Computed values

With rev-vdW-DF2, we obtain for the band of the Ge-H stretch of GeH bonded to three Si (one mode per cell) at the reacting site before the step H* + H* → H2(g) (at two bonded surface atoms (Si-H and Ge-H)) on hydrogen-covered silicon (110) (1.3 nm² supercell) an average interatomic distance in the bonds that stretch of 1.555 angstrom.
With GGA-PBEsol, we obtain for the band of the C-C stretch of CH bonded to two C (mixed with the skeletal bend at CH bonded to two C; bend of CH bonded to two C; the 4th highest in wavenumber of 4 such; one mode per cell) at the reacting site after the step O-H* + SiPh(OMe)3 → O-SiPh(OMe)2* + MeOH on α-cristobalite SiO2(101) with a single-silanol density of 4.9 nm⁻² (1.6 nm² supercell) (remark: the product may have lower forms) an average interatomic distance in the bonds that stretch of 1.395 angstrom.
With r2SCAN+rVV10, we obtain for the band of the antisymmetric C-H stretch of CH3 bonded to N (mixed with the C-H stretch of CH3 bonded to N; the lower in wavenumber of 2 such; 5 modes per cell) at the reacting site after the step N-H* + Hf(NMe2)4 → N-Hf(NMe2)3* + HNMe2 on AlN(10-10) with all Al on-top sites singly occupied by NH2 and all N on-top sites by H (0.9 nm² supercell) (remark: the product may have lower forms) an average interatomic distance in the bonds that stretch of 1.104 angstrom.
Calculations on the band of the Al-O stretch of OH bonded to two Al (2 modes per cell) at the reacting site before the step O-H* + O-MoF5* → (O)2MoF4* + HF (earlier: MoF6 binds at O-H and loses F as HF) on hydroxylated α-Al2O3(0001) surface with 15.3 bridging OH groups per nm² (1.4 nm² supercell) with rev-vdW-DF2 yield an average interatomic distance in the bonds that stretch of 1.811 angstrom.
With r2SCAN+rVV10, we obtain for the band of the N-H stretch of hydrogen-bonded NH bonded to two Si (2 modes per cell) at the reacting site after the step N-H* + SiMe2(NMe2)2 → N-SiMe2(NMe2)* + HNMe2 on β-Si3N4(0001) with 6.0 NH2/nm² and 6.0 NH/nm² (1.5 nm² supercell) (remark: the product may have lower forms) an average interatomic distance in the bonds that stretch of 1.024 angstrom, a longitudinal interatomic force constant (Cartesian IFC) of the bond of 36.8 eV/Å² and a H-bond length d(H···N) of 2.07 angstrom.
Calculations on the band of the C-H stretch of CH2 bonded to C and N (the higher in wavenumber of 2 such; one mode per cell) at the reacting site after the step O-H* + Hf(NEtMe)4 → O-Hf(NEtMe)3* + HNEtMe on Ge(100)-(2×1) with 0.5 ML OH and 0.5 ML H (one of each on every dimer, OH all on one side of the row) (1.3 nm² supercell) with r2SCAN+rVV10 (remark: the product may have lower forms) yield an average interatomic distance in the bonds that stretch of 1.098 angstrom and a longitudinal interatomic force constant (Cartesian IFC) of the bond of 28.5 eV/Å².
Calculations on the band of the Hf-O stretch of OH bonded to Hf (mixed with the torsion of OH bonded to Hf; one mode per cell) at the reacting site before the step OH* + aniline → NHPh* + H2O on hydroxylated (-111)-oriented monoclinic HfO2 surface with 2.3 × 10¹⁴ terminal and 2.3 × 10¹⁴ bridging OH per cm² (1.3 nm² supercell) with rev-vdW-DF2 yield an average interatomic distance in the bonds that stretch of 2.050 angstrom.
With rev-vdW-DF2, we obtain for the band of the B-F stretch of F bonded to B and Ru (one mode per cell) at the reacting site before the step F* + BF2* → BF3 (earlier: BF3 dissociates at its bond to F) on clean Ru(0001) (1.0 nm² supercell) an average interatomic distance in the bonds that stretch of 1.388 angstrom.